Simulation summary

Y4PSbBi2 (P2/m) was studied in DFT-PBEsol, where its mean atomic volume equals 27.7 Å³ per atom.
Within DFT-r2SCAN, monoclinic Ge4 S2 Se1 Te1 (Cm) (under 0.5 GPa pressure) is found to have a mean atomic volume of 23.4 Å³ per atom.
CuIn5 (P4/mmm) was studied in DFT-HSE06, where its theoretical band-gap energy equals 0.00 eV.
FrK4Br5 (Immm) (+3.6% uniaxial strain along [010]) was studied in DFT-r2SCAN, where its longest Fr–X distance (X = first-shell neighbor) equals 3.626 Å and its average Poisson strain equals -0.378 %.